{"formula": "orthorhombic NiPd3O4", "sg": "Pnnm, no. 58", "case": "temperature: 300", "xc": "Boltzmann equation in the hybrid HSE06", "remark": "without scattering by spins", "directionally averaged HSE06 κ_L at 300 K [W m⁻¹ K⁻¹]": 53.6, "lattice thermal conductivity along the least conductive direction at 300 K (BTE, HSE06) [W m⁻¹ K⁻¹]": 49.65, "highest-to-lowest directional ratio of lattice thermal conductivity κ_l at 300 K obtained by solving the BTE with HSE06": 1.20}
{"formula": "rhombohedral CsNbO3", "sg": "R-3, no. 148", "case": "temperature: 300", "xc": "Boltzmann equation in the hybrid HSE06", "directionally averaged HSE06 κ_L at 300 K [W m⁻¹ K⁻¹]": 1.96, "lattice thermal conductivity along the least conductive direction at 300 K (BTE, HSE06) [W m⁻¹ K⁻¹]": 0.63, "highest-to-lowest directional ratio of lattice thermal conductivity κ_l at 300 K obtained by solving the BTE with HSE06": 4.16, "average phonon linewidth as a percentage of frequency at 300 K from a BTE calculation at the HSE06 level [%]": 4.18, "κ_C/(κ_P + κ_C) at 300 K (phonon BTE, HSE06) [%]": 16.01}
{"formula": "tetragonal Mg7CrS8", "sg": "I4/mmm, no. 139", "case": "temperature: 300", "xc": "Boltzmann equation in the hybrid HSE06", "remark": "without scattering by spins, k-mesh untested", "directionally averaged HSE06 κ_L at 300 K [W m⁻¹ K⁻¹]": 7.9, "lattice thermal conductivity along the least conductive direction at 300 K (BTE, HSE06) [W m⁻¹ K⁻¹]": 7.01, "highest-to-lowest directional ratio of lattice thermal conductivity κ_l at 300 K obtained by solving the BTE with HSE06": 1.19}
{"formula": "trigonal Cd2SeS", "sg": "P3m1, no. 156", "case": "temperature: 300", "xc": "Boltzmann equation in the hybrid HSE06", "directionally averaged HSE06 κ_L at 300 K [W m⁻¹ K⁻¹]": 10.1, "lattice thermal conductivity along the least conductive direction at 300 K (BTE, HSE06) [W m⁻¹ K⁻¹]": 9.81, "highest-to-lowest directional ratio of lattice thermal conductivity κ_l at 300 K obtained by solving the BTE with HSE06": 1.07, "average phonon linewidth as a percentage of frequency at 300 K from a BTE calculation at the HSE06 level [%]": 2.04, "κ_C/(κ_P + κ_C) at 300 K (phonon BTE, HSE06) [%]": 0.57}
{"formula": "monoclinic Ra2TiO4", "sg": "P21/c, no. 14", "case": "temperature: 300", "xc": "Boltzmann equation in the hybrid HSE06", "directionally averaged HSE06 κ_L at 300 K [W m⁻¹ K⁻¹]": 0.87, "lattice thermal conductivity along the least conductive direction at 300 K (BTE, HSE06) [W m⁻¹ K⁻¹]": 0.75, "highest-to-lowest directional ratio of lattice thermal conductivity κ_l at 300 K obtained by solving the BTE with HSE06": 1.42, "average phonon linewidth as a percentage of frequency at 300 K from a BTE calculation at the HSE06 level [%]": 7.01, "κ_C/(κ_P + κ_C) at 300 K (phonon BTE, HSE06) [%]": 36.79}
{"formula": "ZnTe", "sg": "F-43m", "case": "temperature: 300", "xc": "Boltzmann equation in the hybrid HSE06", "directionally averaged HSE06 κ_L at 300 K [W m⁻¹ K⁻¹]": 17.4, "lattice thermal conductivity along the least conductive direction at 300 K (BTE, HSE06) [W m⁻¹ K⁻¹]": 17.35, "highest-to-lowest directional ratio of lattice thermal conductivity κ_l at 300 K obtained by solving the BTE with HSE06": 1.00, "average phonon linewidth as a percentage of frequency at 300 K from a BTE calculation at the HSE06 level [%]": 0.99, "κ_C/(κ_P + κ_C) at 300 K (phonon BTE, HSE06) [%]": 0.68, "expt.": "thermal conductivity = 0.18 W/(cm K) (300 K, lattice part)"}
{"formula": "orthorhombic FeSn2SbO8", "sg": "Cmmm, no. 65", "case": "temperature: 300", "xc": "Boltzmann equation in the hybrid HSE06", "remark": "without scattering by spins", "directionally averaged HSE06 κ_L at 300 K [W m⁻¹ K⁻¹]": 27.3, "lattice thermal conductivity along the least conductive direction at 300 K (BTE, HSE06) [W m⁻¹ K⁻¹]": 25.24, "highest-to-lowest directional ratio of lattice thermal conductivity κ_l at 300 K obtained by solving the BTE with HSE06": 1.21}
{"formula": "tetragonal Th6Ni5Bi8", "sg": "I-4, no. 82", "case": "temperature: 300", "xc": "Boltzmann equation in the hybrid HSE06", "directionally averaged HSE06 κ_L at 300 K [W m⁻¹ K⁻¹]": 3.6, "lattice thermal conductivity along the least conductive direction at 300 K (BTE, HSE06) [W m⁻¹ K⁻¹]": 3.43, "highest-to-lowest directional ratio of lattice thermal conductivity κ_l at 300 K obtained by solving the BTE with HSE06": 1.08, "average phonon linewidth as a percentage of frequency at 300 K from a BTE calculation at the HSE06 level [%]": 0.66, "κ_C/(κ_P + κ_C) at 300 K (phonon BTE, HSE06) [%]": 4.58}
{"formula": "Cs2BiSb", "sg": "P212121", "case": "temperature: 300", "xc": "Boltzmann equation in the hybrid HSE06", "directionally averaged HSE06 κ_L at 300 K [W m⁻¹ K⁻¹]": 0.23, "lattice thermal conductivity along the least conductive direction at 300 K (BTE, HSE06) [W m⁻¹ K⁻¹]": 0.18, "highest-to-lowest directional ratio of lattice thermal conductivity κ_l at 300 K obtained by solving the BTE with HSE06": 1.81, "average phonon linewidth as a percentage of frequency at 300 K from a BTE calculation at the HSE06 level [%]": 4.55, "κ_C/(κ_P + κ_C) at 300 K (phonon BTE, HSE06) [%]": 24.40}
{"formula": "tetragonal GeSiO4", "sg": "I-4, no. 82", "case": "temperature: 300", "xc": "Boltzmann equation in the hybrid HSE06", "directionally averaged HSE06 κ_L at 300 K [W m⁻¹ K⁻¹]": 10.5, "lattice thermal conductivity along the least conductive direction at 300 K (BTE, HSE06) [W m⁻¹ K⁻¹]": 8.37, "highest-to-lowest directional ratio of lattice thermal conductivity κ_l at 300 K obtained by solving the BTE with HSE06": 1.38, "average phonon linewidth as a percentage of frequency at 300 K from a BTE calculation at the HSE06 level [%]": 2.01, "κ_C/(κ_P + κ_C) at 300 K (phonon BTE, HSE06) [%]": 2.02}
{"formula": "B1 LuN", "case": "temperature: 300", "xc": "Boltzmann equation in the hybrid HSE06", "directionally averaged HSE06 κ_L at 300 K [W m⁻¹ K⁻¹]": 30.4, "lattice thermal conductivity along the least conductive direction at 300 K (BTE, HSE06) [W m⁻¹ K⁻¹]": 30.40, "highest-to-lowest directional ratio of lattice thermal conductivity κ_l at 300 K obtained by solving the BTE with HSE06": 1.00, "average phonon linewidth as a percentage of frequency at 300 K from a BTE calculation at the HSE06 level [%]": 1.30, "κ_C/(κ_P + κ_C) at 300 K (phonon BTE, HSE06) [%]": 0.51}
{"formula": "tetragonal Li2YScC2", "sg": "P-4m2, no. 115", "case": "temperature: 300", "xc": "Boltzmann equation in the hybrid HSE06", "directionally averaged HSE06 κ_L at 300 K [W m⁻¹ K⁻¹]": 21.6, "lattice thermal conductivity along the least conductive direction at 300 K (BTE, HSE06) [W m⁻¹ K⁻¹]": 19.93, "highest-to-lowest directional ratio of lattice thermal conductivity κ_l at 300 K obtained by solving the BTE with HSE06": 1.12, "average phonon linewidth as a percentage of frequency at 300 K from a BTE calculation at the HSE06 level [%]": 1.20, "κ_C/(κ_P + κ_C) at 300 K (phonon BTE, HSE06) [%]": 0.94}
{"formula": "hexagonal Na2TaNbO4", "sg": "P-6m2, no. 187", "case": "temperature: 300", "xc": "Boltzmann equation in the hybrid HSE06", "directionally averaged HSE06 κ_L at 300 K [W m⁻¹ K⁻¹]": 31.6, "average phonon linewidth as a percentage of frequency at 300 K from a BTE calculation at the HSE06 level [%]": 0.98, "κ_C/(κ_P + κ_C) at 300 K (phonon BTE, HSE06) [%]": 0.49}
{"formula": "monoclinic Be2GeSiN4", "sg": "Pc, no. 7", "case": "temperature: 300", "xc": "Boltzmann equation in the hybrid HSE06", "directionally averaged HSE06 κ_L at 300 K [W m⁻¹ K⁻¹]": 79.9, "lattice thermal conductivity along the least conductive direction at 300 K (BTE, HSE06) [W m⁻¹ K⁻¹]": 77.99, "highest-to-lowest directional ratio of lattice thermal conductivity κ_l at 300 K obtained by solving the BTE with HSE06": 1.07, "average phonon linewidth as a percentage of frequency at 300 K from a BTE calculation at the HSE06 level [%]": 0.19, "κ_C/(κ_P + κ_C) at 300 K (phonon BTE, HSE06) [%]": 0.17}
{"formula": "AcAlO3", "sg": "Pm-3m", "case": "temperature: 300", "xc": "Boltzmann equation in the hybrid HSE06", "directionally averaged HSE06 κ_L at 300 K [W m⁻¹ K⁻¹]": 15.1, "lattice thermal conductivity along the least conductive direction at 300 K (BTE, HSE06) [W m⁻¹ K⁻¹]": 15.09, "highest-to-lowest directional ratio of lattice thermal conductivity κ_l at 300 K obtained by solving the BTE with HSE06": 1.00, "average phonon linewidth as a percentage of frequency at 300 K from a BTE calculation at the HSE06 level [%]": 1.57, "κ_C/(κ_P + κ_C) at 300 K (phonon BTE, HSE06) [%]": 2.84}
{"formula": "rhombohedral TbCu3FeTi3O12", "sg": "R-3, no. 148", "case": "temperature: 300", "xc": "Boltzmann equation in the hybrid HSE06", "remark": "without scattering by spins", "directionally averaged HSE06 κ_L at 300 K [W m⁻¹ K⁻¹]": 3.64, "lattice thermal conductivity along the least conductive direction at 300 K (BTE, HSE06) [W m⁻¹ K⁻¹]": 3.43, "highest-to-lowest directional ratio of lattice thermal conductivity κ_l at 300 K obtained by solving the BTE with HSE06": 1.09}
{"formula": "triclinic KNiO2", "sg": "P-1, no. 2", "case": "temperature: 300", "xc": "Boltzmann equation in the hybrid HSE06", "remark": "without scattering by spins", "directionally averaged HSE06 κ_L at 300 K [W m⁻¹ K⁻¹]": 4.97, "lattice thermal conductivity along the least conductive direction at 300 K (BTE, HSE06) [W m⁻¹ K⁻¹]": 1.53, "highest-to-lowest directional ratio of lattice thermal conductivity κ_l at 300 K obtained by solving the BTE with HSE06": 7.07}
{"formula": "orthorhombic AlAsO4", "sg": "Cmmm, no. 65", "case": "temperature: 300", "xc": "Boltzmann equation in the hybrid HSE06", "directionally averaged HSE06 κ_L at 300 K [W m⁻¹ K⁻¹]": 50.2, "lattice thermal conductivity along the least conductive direction at 300 K (BTE, HSE06) [W m⁻¹ K⁻¹]": 25.88, "highest-to-lowest directional ratio of lattice thermal conductivity κ_l at 300 K obtained by solving the BTE with HSE06": 2.73, "average phonon linewidth as a percentage of frequency at 300 K from a BTE calculation at the HSE06 level [%]": 0.83, "κ_C/(κ_P + κ_C) at 300 K (phonon BTE, HSE06) [%]": 0.67}
{"formula": "rhombohedral CuIrO2", "sg": "R-3m, no. 166", "case": "temperature: 300", "xc": "Boltzmann equation in the hybrid HSE06", "directionally averaged HSE06 κ_L at 300 K [W m⁻¹ K⁻¹]": 102.5, "lattice thermal conductivity along the least conductive direction at 300 K (BTE, HSE06) [W m⁻¹ K⁻¹]": 70.47, "highest-to-lowest directional ratio of lattice thermal conductivity κ_l at 300 K obtained by solving the BTE with HSE06": 1.68, "average phonon linewidth as a percentage of frequency at 300 K from a BTE calculation at the HSE06 level [%]": 0.20, "κ_C/(κ_P + κ_C) at 300 K (phonon BTE, HSE06) [%]": 0.00}
{"formula": "2H-AlN", "case": "temperature: 300", "xc": "Boltzmann equation in the hybrid HSE06", "directionally averaged HSE06 κ_L at 300 K [W m⁻¹ K⁻¹]": 333.0, "lattice thermal conductivity along the least conductive direction at 300 K (BTE, HSE06) [W m⁻¹ K⁻¹]": 311.98, "highest-to-lowest directional ratio of lattice thermal conductivity κ_l at 300 K obtained by solving the BTE with HSE06": 1.10, "average phonon linewidth as a percentage of frequency at 300 K from a BTE calculation at the HSE06 level [%]": 0.19, "κ_C/(κ_P + κ_C) at 300 K (phonon BTE, HSE06) [%]": 0.03, "expt.": "thermal conductivity = 250 W/(m K) (ceramic)"}
{"formula": "ZnGeTeO6", "sg": "P312", "case": "temperature: 300", "xc": "Boltzmann equation in the hybrid HSE06", "directionally averaged HSE06 κ_L at 300 K [W m⁻¹ K⁻¹]": 6.4, "lattice thermal conductivity along the least conductive direction at 300 K (BTE, HSE06) [W m⁻¹ K⁻¹]": 4.50, "highest-to-lowest directional ratio of lattice thermal conductivity κ_l at 300 K obtained by solving the BTE with HSE06": 1.64, "average phonon linewidth as a percentage of frequency at 300 K from a BTE calculation at the HSE06 level [%]": 1.79, "κ_C/(κ_P + κ_C) at 300 K (phonon BTE, HSE06) [%]": 4.18}
{"formula": "tetragonal ZnMn2WN4", "sg": "P-42m, no. 111", "case": "temperature: 300", "xc": "Boltzmann equation in the hybrid HSE06", "remark": "without scattering by spins", "directionally averaged HSE06 κ_L at 300 K [W m⁻¹ K⁻¹]": 33.0, "lattice thermal conductivity along the least conductive direction at 300 K (BTE, HSE06) [W m⁻¹ K⁻¹]": 32.40, "highest-to-lowest directional ratio of lattice thermal conductivity κ_l at 300 K obtained by solving the BTE with HSE06": 1.03}
{"formula": "orthorhombic KFeOS", "sg": "Cmcm, no. 63", "case": "temperature: 300", "xc": "Boltzmann equation in the hybrid HSE06", "remark": "without scattering by spins", "directionally averaged HSE06 κ_L at 300 K [W m⁻¹ K⁻¹]": 2.98, "lattice thermal conductivity along the least conductive direction at 300 K (BTE, HSE06) [W m⁻¹ K⁻¹]": 0.94, "highest-to-lowest directional ratio of lattice thermal conductivity κ_l at 300 K obtained by solving the BTE with HSE06": 5.86}
{"formula": "chalcopyrite CuBS2", "case": "temperature: 300", "xc": "Boltzmann equation in the hybrid HSE06", "directionally averaged HSE06 κ_L at 300 K [W m⁻¹ K⁻¹]": 10.8, "lattice thermal conductivity along the least conductive direction at 300 K (BTE, HSE06) [W m⁻¹ K⁻¹]": 10.20, "highest-to-lowest directional ratio of lattice thermal conductivity κ_l at 300 K obtained by solving the BTE with HSE06": 1.18, "average phonon linewidth as a percentage of frequency at 300 K from a BTE calculation at the HSE06 level [%]": 1.78, "κ_C/(κ_P + κ_C) at 300 K (phonon BTE, HSE06) [%]": 2.17}